Simulation summary

Compound	Space group	Theory	Crystallographic density Dx [g/cm^3]	Formation energy ΔEcp relative to the most competing phases [meV/atom]	E_coh [eV atom⁻¹]
CoIrN4I3	#65	r2SCAN	2.84	163	3.84